PBEsol gives the band of the Si-N stretch of NH bonded to Hf and Si (mixed with the motion of the slab's own bonds; one mode per cell) at the reacting site after the step N-H* + Hf(NMe2)4 → N-Hf(NMe2)3* + HNMe2 on β-Si3N4(0001) functionalized with NH2 at 6.0/nm² and NH at 6.0/nm² (1.5 nm² cell) (remark: such values missed their lab check in r2SCAN+rVV10; the product may have lower forms) a harmonic normal-mode frequency of 868 cm^-1.
rev-vdW-DF2 gives the reaction HCl* + O* → OH* + Cl* on Ni/Si-terminated NiSi(111) precovered with 10.4 O per nm² (1.16 nm² cell) (remark: this method missed its lab check on clean surfaces' barriers; the layer has a lower arrangement that the search missed; the surface itself rearranges; the layer rearranges into a higher form than its reference, and a lower one may exist; the search may have missed a lower arrangement of the layer; may include a further rebuilding of the surface; it binds differently on the clean surface; the top lies below the separated reactants or products) a transition-state energy relative to that on the clean surface, both referenced to the gas phase of -0.38 eV.
HSE06 predicts that chlorine substituting for oxygen in amorphous gallium zinc oxide with Ga:Zn = 5:1 (at an O site originally bonded to Ga at 1.90 Å, Ga at 1.92 Å, Zn at 2.01 Å, Zn at 2.12 Å, Fermi level at the conduction band minimum, against ½Cl2 and ½O2) (remark: a learned potential made the glass; not checked against measurements; one site in one model) has an energy of formation for charge state +1 of 3.40 eV and an energy of formation for charge state -1 of 3.69 eV.
DD-PBE0 on HSE06 geometries predicts that P on Si's site next to interstitial H in α-quartz SiO2 [P3221] (charge +1, spin 1/2, about C1 symmetry, nucleus: Si with 4 O at 1.59 to 1.68 Å, 2.83 Å from the atom with the most spin) (remark: this charge is never the stable one) has a net spin within the atom's Voronoi cell of 0.000 electrons.
RPBE ΔSCF on r2SCAN+rVV10 geometries predicts that a C atom (bonded to 3 H and N; one of 8 alike) of intact adsorbed Zr(NMe2)4 on bare Mo(110) (coverage 0.89 per nm²) (remark: its lab check passed, but had no case like this) has a C 1s core-level binding energy (CLBE, Fermi-level reference, aligned to one measured peak) of 285.56 eV.
ωB97M-V//r2SCAN+rVV10 predicts that the reaction HfCl3* + F* + SiCl4(g) → HfCl4* + SiFCl3(g) at a top Hf atom (originally bonded to 6 F) on HfF4(100) (1.52 nm² cell) (remark: not checked against measurements; a state may be metastable) has a ligand uptake energy (negative = exothermic) of 0.31 eV.
scalar-relativistic r2SCAN gives a free pair of neutral gold atoms (lowest electronic state found, spin-unrestricted) a mean-square total spin ⟨S²⟩ at a distance of 0.45 Å of 3.00, a mean-square total spin ⟨S²⟩ at a distance of 0.5 Å of 0.00, a mean-square total spin ⟨S²⟩ at a distance of 0.6 Å of 0.00, a mean-square total spin ⟨S²⟩ at a distance of 0.7 Å of 0.00, a mean-square total spin ⟨S²⟩ at a distance of 0.8 Å of 0.00 and a mean-square total spin ⟨S²⟩ at a distance of 0.9 Å of 0.00.
RPBE//rev-vdW-DF2 gives the reaction WOCl4(g) + 4 SiH2Cl2(g) → WSi2(s) + SiCl4(g) + SiCl3OH(g) + H2(g) + 5 HCl(g) (remark: this method missed its lab check, putting depositions too far uphill) a reaction energy without zero-point or thermal corrections of 0.41 eV, a Gibbs reaction energy at 200 °C, all gases at 1 bar each of -1.09 eV, a Gibbs reaction energy at 300 °C, all gases at 1 bar each of -1.39 eV and a Gibbs reaction energy at 400 °C, all gases at 1 bar each of -1.70 eV.
ωB97M-V//ωB97X-D3(BJ) predicts that the gas-phase dissociation CoCl2(NH2) → CoCl2 + NH2 (remark: not checked against measurements) has a dissociation energy at 0 K of 1.24 eV.
r2SCAN+rVV10//rev-vdW-DF2 gives the dissociation of adsorbed CHOH into adsorbed COH and H on Ni(111) (remark: the same calculation in rev-vdW-DF2 missed its lab check) an activation barrier relative to the adsorbed reactant of 0.12 eV.
PBE0-D3(BJ)//ωB97X-D3(BJ) gives vapor-phase CHF2CF2CH2F splitting into neutral CHF2CF2 and CH2F fragments (parent molecule: 1,1,2,2,3-pentafluoropropane) (remark: not checked against measurements) a dissociation energy at 0 K of 3.82 eV.
scalar-relativistic PBE0 predicts that an isolated pair of neutral Mg and Rh atoms (lowest electronic state found, relative to the separate atoms) (remark: not checked against measurements) has an interatomic potential at 0.2 Å of 9896.1 eV, an interatomic potential at 0.25 Å of 6069.8 eV, an interatomic potential at 0.3 Å of 3967.6 eV, an interatomic potential at 0.35 Å of 2745.1 eV, an interatomic potential at 0.4 Å of 1975.4 eV and an interatomic potential at 0.45 Å of 1429.2 eV.
r2SCAN on HSE06 geometries predicts that a Fe-on-Ti substitution (FeTi) in anatase titanium(IV) oxide [I41/amd, no. 141] (charge +1, spin 3/2, about D2d symmetry, nucleus: O with 3 Ti at 1.93 to 1.97 Å, 4.24 Å from the atom with the most spin, mean of 8 alike) (remark: a lower, rearranged state exists; in a test radical the isotropic part was over 25% off the all-electron value) has a ¹⁷O A_iso of -0.20 MHz and a ¹⁷O anisotropic hfi parameter (A∥ − a)/2 of -0.26 MHz.
r2SCAN+rVV10 predicts that wurtzite Al0.75Sc0.25N alloyed with La at 16.7% of the cation sites ((0001) film at +2% biaxial strain, one quasi-random Al28Sc12La8N48 cell) has an effective coordination number of aluminum of 3.9, an average length of bonds to Al of 1.934 Å, an effective coordination number of lanthanum of 4.1, an average length of bonds to La of 2.362 Å, an effective coordination number of scandium of 4.0 and an average length of bonds to Sc of 2.122 Å.
scalar-relativistic MP2 predicts that an isolated neutral Si–Ni atom pair (lowest electronic state found, relative to the separate atoms) (remark: not checked against measurements) has an interatomic potential at 0.5 Å of 768.6 eV, an interatomic potential at 0.6 Å of 443.4 eV, an interatomic potential at 0.7 Å of 262.3 eV, an interatomic potential at 0.9 Å of 85.66 eV, an interatomic potential at 1 Å of 49.98 eV and an interatomic potential at 1.1 Å of 29.31 eV.
a collision-limit estimate on ωB97M(2)//PBE0-D3(BJ) with Lindemann falloff gives the gas-phase reaction Si(CH3)3(OH) → Si(CH2)(CH3)2(OH) + H (remark: not checked against measurements) an upper bound on the rate constant as log10(k/s⁻¹), 300 °C, 100 Pa N2 of -21.5.